Simulation summary

We ran r2SCAN+rVV10 on SiP in R-3m and found that its pressure coefficient of the band gap dE_g/dP is -267 meV/GPa, its theoretical bandgap volume deformation potential αV is 8.00 eV, its theoretical hydrostatic deformation potential of the lowest direct gap (dE/d ln V) is 2.21 eV and its bulk modulus (K) is 29.9 GPa.

When Zr6Co2Ni in Immm is calculated with r²SCAN, the magnetization is 0.059 T and the DOS spin polarization at EF is 14 %.

When AgIn5Te8 in F-43m is calculated with r2SCAN+rVV10, the L* is 67, the CIELAB a* is 1, the CIELAB yellow-blue coordinate b* is -5 and the chroma C* is 5.

When NbFr2Cl6 in #225 is calculated with r2SCAN+rVV10, the magnetization is 0.042 T.

We ran r²SCAN on Ga10NiLa2 in #139 and found that its electric field gradient Vzz at La is 3.73 ×10²¹ V/m², its electric field gradient asymmetry η at the lanthanum nucleus is 0.00, its magnitude of the La quadrupole coupling constant is 18.6 MHz, its highest pure quadrupole resonance frequency of lanthanum is 3.98 MHz, its electric field gradient Vzz at Ni is -1.56 ×10²¹ V/m² and its electric field gradient asymmetry η at the nickel nucleus is 0.00.

We ran r²SCAN on In9Au4Mg11 in #65 and found that its worst-axis ρ0λ is 16.8 ×10⁻¹⁶ Ω m².

We ran r2SCAN+rVV10 on Cs2TiTeS2 in Cmcm and found that its effective mass of electrons along the crystallographic c axis is 0.37 m₀, its effective electron mass in the b direction is 13 m₀ and its me*[100] is 32 m₀.

We ran r2SCAN+rVV10 on La5AsS5 in #12 and found that its worst-axis ρ0λ is 38.0 ×10⁻¹⁶ Ω m².

When Cu3Pd4Ta in #139 is calculated with r²SCAN, the real permittivity ε′ at 633 nm is 5.8 and the imaginary relative permittivity (2nk) at 633 nm is 37.

We ran r²SCAN on Ir4MnCa2Si3 in #115 and found that its magnitude of the Mn quadrupole coupling constant is 9.74 MHz and its highest pure quadrupole resonance frequency of manganese is 2.92 MHz.

When MoLi2Cl6 in #148 is calculated with r2SCAN+U+rVV10, the electron effective mass in the ab plane is 2.2 m₀ and the effective mass of electrons along the crystallographic c axis is 2.0 m₀.

We ran r²SCAN on VRh5Al4 in P4/mmm and found that its mean atoms-in-molecules (AIM) charge on V is 1.14 e, its mean atoms-in-molecules (AIM) charge on Rh is -1.91 e and its mean atoms-in-molecules (AIM) charge on Al is 2.10 e.